Simulation summary

Tl4PuSe4 (space group C2/m) by r²SCAN+rVV10 shifted to the HSE06 gap -> long-wavelength refractive index 3.23, ε$_∞$ 10.4, refractive index n (λ = 589 nm) 3.42, Δn (long-wavelength limit) 0.132, Δn at 589 nm 0.114, optical absorption edge at 1 μm⁻¹ (direct transitions only) 1.04 eV
Ag$_2$YGdO$_4$ (space group P$\bar{3}$m1) by r²SCAN shifted to the HSE06 gap -> long-wavelength refractive index 2.09, ε$_∞$ 4.37, refractive index n (λ = 589 nm) 2.16, Δn (long-wavelength limit) 0.070, Δn at 589 nm 0.092, Abbe number 20
AuK$_5$Sb$_2$ (space group R$\bar{3}$m) by r²SCAN+rVV10 shifted to the HSE06 gap -> long-wavelength refractive index 2.55, ε$_∞$ 6.52, refractive index n (λ = 589 nm) 3.38, Δn (long-wavelength limit) 0.679, Δn at 589 nm 1.684, optical absorption edge at 1 μm⁻¹ (direct transitions only) 2.01 eV
Mo$_6$FeNa$_9$O$_{24}$ (space group R$\bar{3}$) by r²SCAN+U shifted to the HSE06 gap -> long-wavelength refractive index 1.83, ε$_∞$ 3.37, refractive index n (λ = 589 nm) 1.88, Δn (long-wavelength limit) 0.015, Δn at 589 nm 0.016, Abbe number 27
C$_{18}$H$_{22}$N$_4$O$_6$ (space group P$\bar{1}$) by r²SCAN+rVV10 shifted to the HSE06 gap -> long-wavelength refractive index 1.69, ε$_∞$ 2.87, refractive index n (λ = 589 nm) 1.72, Δn (long-wavelength limit) 0.326, Δn at 589 nm 0.356, Abbe number 33
TaSbO$_4$ (space group Pc) by r²SCAN shifted to the HSE06 gap -> long-wavelength refractive index 2.24, ε$_∞$ 5.00, refractive index n (λ = 589 nm) 2.32, Δn (long-wavelength limit) 0.123, Δn at 589 nm 0.150, Abbe number 20 [measured: TaSbO4 (stibiotantalite, Pna21): refractive index = 2.37 (at 589 nm, least principal value), size of the birefringence = 0.08 (single crystal, at 589 nm)]
AlIrNiZr (space group F$\bar{4}$3m) by r²SCAN shifted to the HSE06 gap -> long-wavelength refractive index 5.70, ε$_∞$ 32.5, refractive index n (λ = 589 nm) 2.27, optical absorption edge at 1 μm⁻¹ (direct transitions only) 1.30 eV, calculated blueshift of the absorption onset from the bandgap 0.20 eV, optical absorption edge at 10 μm⁻¹ (direct transitions only) 1.42 eV
AgH$_4$Te (space group C2/m) by r²SCAN+rVV10 shifted to the HSE06 gap -> long-wavelength refractive index 2.30, ε$_∞$ 5.28, refractive index n (λ = 589 nm) 2.40, Δn (long-wavelength limit) 0.299, Δn at 589 nm 0.262, optical absorption edge at 1 μm⁻¹ (direct transitions only) 1.25 eV
ordered Cd$_{0.875}$Zn$_{0.125}$Te (space group F$\bar{4}$3m) by r²SCAN+rVV10 shifted to the HSE06 gap -> long-wavelength refractive index 2.69, ε$_∞$ 7.23, refractive index n (λ = 589 nm) 3.00, optical absorption edge at 1 μm⁻¹ (direct transitions only) 1.64 eV, calculated blueshift of the absorption onset from the bandgap 0.03 eV, optical absorption edge at 10 μm⁻¹ (direct transitions only) 2.86 eV
Ag2PbSiS4 (space group I222) by r²SCAN shifted to the HSE06 gap -> long-wavelength refractive index 2.71, ε$_∞$ 7.36, refractive index n (λ = 589 nm) 2.99, Δn (long-wavelength limit) 0.042, Δn at 589 nm 0.204, optical absorption edge at 1 μm⁻¹ (direct transitions only) 1.80 eV
Pr$_2$(HPO$_3$)$_3$·H$_2$O (space group P2$_1$/c) by r²SCAN shifted to the HSE06 gap -> long-wavelength refractive index 1.67, ε$_∞$ 2.78, refractive index n (λ = 589 nm) 1.68, Δn (long-wavelength limit) 0.040, Δn at 589 nm 0.042, Abbe number 63
AmLiCs$_2$Br$_6$ (space group Fm$\bar{3}$m) by r²SCAN+rVV10 shifted to the HSE06 gap -> long-wavelength refractive index 1.78, ε$_∞$ 3.16, refractive index n (λ = 589 nm) 1.83, optical absorption edge at 1 μm⁻¹ (direct transitions only) 2.52 eV, calculated blueshift of the absorption onset from the bandgap 0.09 eV, optical absorption edge at 10 μm⁻¹ (direct transitions only) 2.69 eV